Simulation summary

With r2SCAN, we obtain for Sr2La2LiCuS2Te4 (Amm2) (1 + 1 superlattice) a density of 5.225 g/cm³, a mean distance to the nearest neighbour of 2.749 Å, a lattice constant a of 11.00 Å, a lattice constant b of 4.403 Å, a lattice constant c of 14.41 Å and a mean distance from Li to its 4 nearest neighbours of 2.653 Å.

With WC, we obtain for tetragonal ZrTiGe2O8 (I-4m2) ((1+1) SL) (remark: doubtful: it includes the strain energy of another functional's geometry) a formation energy of -2.40 eV/atom.

With r2SCAN, we obtain for SnPbTe2 (P-3m1) (3 + 3 superlattice) a density of 7.046 g/cm³, a mean distance to the nearest neighbour of 3.242 Å, a lattice constant a of 4.474 Å, a lattice constant c of 23.70 Å, a mean distance from Pb to its 6 nearest neighbours of 3.278 Å and a mean distance from Sn to its 6 nearest neighbours of 3.226 Å.

Calculations on trigonal CdZn2Sb2 (P-3m1) with HSE06 yield a density of states within about 0.4 eV of the Fermi level of 0.200 states/eV per atom.

With WC, we obtain for HfTi6In (P-6m2) (remark: doubtful: it includes the strain energy of another functional's geometry) a formation energy of -0.01 eV/atom.

With PET-OMat-S (machine-learned potential), we obtain for orthorhombic CsRb3Pt2Sb4 (Amm2) a formation energy of -0.44 eV/atom.

Calculations on Zn4TeSSe2 (I-4) (1 + 1 superlattice) with Stillinger-Weber (force field) yield a volume of 23.5 Å³/atom.

With optPBE-vdW, we obtain for tetragonal CrFeIr6 (P4/mmm) ((1+1) SL) a volume of 14.1 Å³/atom.

Calculations on tetragonal V5Pd (P4/mmm) with OFR2 yield a volume of 13.4 Å³/atom.

With r2SCAN-L, we obtain for hexagonal YLu (P-6m2) ((1+1) SL) (remark: doubtful: it includes the strain energy of another functional's geometry) a formation energy of 0.01 eV/atom.

Calculations on rhombohedral Ni5CuIn2 (R-3m) with r2SCAN yield a formation energy of -0.02 eV/atom.

With PBEsol, we obtain for LaPtGe2 (Cmcm) a formation energy of -0.98 eV/atom.

With PBEsol, we obtain for tetragonal Y2MoO2 (I4/mmm) an elastic Debye temperature of 321.0 K.

With LDA, we obtain for tetragonal NbNi (P4/mmm) a density of states within about 0.4 eV of the Fermi level of 0.906 states/eV per atom.

With EAM (force field), we obtain for CoNiFe2 (Imm2) an elastic Debye temperature of 340.8 K.

Calculations on trigonal AlGaN2 (P3m1) ((3+3) SL) with HSE06 yield a volume of 10.9 Å³/atom.

With PBEsol, we obtain for orthorhombic Cu2GeSTe2 (Imm2) a density of states within about 0.4 eV of the Fermi level of 0.311 states/eV per atom.

With r2SCAN, we obtain for hcp Al (P63/mmc) an elastic constant C33 of 142.3 GPa, an elastic constant C44 of 20.19 GPa, a Poisson's ratio (Hill average) of 0.348, a longitudinal speed of sound in a polycrystal of 6.795 km/s, a transverse speed of sound in a polycrystal of 3.283 km/s and an elastic Debye temperature of 435.9 K. When Al (Fm-3m) is measured, the Poisson's ratio is 0.34 (bulk), the longitudinal speed of sound is 6.35 km/s (commercial-purity 2S-O) and the transverse speed of sound is 3.1 km/s (273 K). When Al (fcc, Fm-3m) is measured, the Debye temperature is 390 K (calorimetric, approximate).

With PBEsol+DMFT, we obtain for orthorhombic PbCu2O3 (Pmmn) a largest lasting moment of a d shell in the paramagnet of 0.794 μB and a largest instantaneous moment of a d shell of 0.923 μB.

With r2SCAN, we obtain for Sc6SiGeS4 (Pmmn) (2 + 2 superlattice) a formation energy of -1.76 eV/atom.

Calculations on tetragonal Cr4BC (P4/mbm) ((2+2) SL) with PBEsol yield a volume of 8.9 Å³/atom.

With PET-MAD-S 1.6 (machine-learned potential), we obtain for orthorhombic YAsTe (Pnma) a volume of 25.5 Å³/atom.

Calculations on orthorhombic Y2Co3RuSi2Ge2 (Pmm2) ((1+1) SL) with MGGAC (remark: doubtful) yield a largest spin moment on one atom of 0.602 μB.

Calculations on rhombohedral Au2NiRhO4 (R-3m) ((1+1) SL) with r2SCAN-L yield a density of states within about 0.4 eV of the Fermi level of 0.334 states/eV per atom, a spin polarisation near the Fermi level of 60.08 % and a largest spin moment on one atom of 1.043 μB.